Calculated properties

Within PET-MAD-S 1.6+D3(BJ) (machine-learned potential), a Ba substitutional on Rb in Cs3RbK2Bi2 in P3m1, #156 (substitution level 1/4) is found to have a substitution energy of -0.47 eV. A Cd substitutional on Ni in Cr3Si-type V3Ni (substitution level 1/8) was studied in DFT (LDA) (remark: doubtful: it includes the strain energy of another functional's geometry), where its substitution energy equals 2.16 eV.